Computed values

r2SCAN+rVV10 run on freestanding HfO2 membrane with (110) faces and 6 cation layers, derived from the tetragonal P42/nmc polymorph, 2 adsorbed HF per face per 26 Å² surface unit cell, indices based on a 3.6 × 3.6 × 5.2 Å unit cell (remark: not checked against measurements; it may have no barrier to the lower form; only metastable) finished: avg. bond length of surface F (CN = 2) = 2.19 Å, mean QTAIM charge of surface F with 2 nearest-neighbour cations = -0.77 e, average bond length d_avg between surface OH and its 2 coordinating cations = 2.15 Å, Bader group charge averaged over surface OH species with 2-fold cation coordination = -0.64 e
r2SCAN+rVV10 run on a free-standing (111) film of 2 cation layers cut from polar orthorhombic (Pca21) ZrO2, polar axis c, with 4 × (O replaced by 2 F) on each face per 46 Å² cell, faces named by its polarization as cut (remark: not checked against measurements; the film left that phase as it relaxed, and what it became depends on the search; the phase may yet survive in DFT) finished: mean bond length of F bound to 2 cations (inside the film) = 2.18 Å, mean Bader charge of F bound to 2 cations (inside the film) = -0.78 e, mean bond length of F bound to 3 cations (inside the film) = 2.26 Å, mean Bader charge of F bound to 3 cations (inside the film) = -0.79 e